First-principles data

According to SG4, Hf3Al (Pm-3n) has a formation energy from the elements of -0.15 eV atom⁻¹.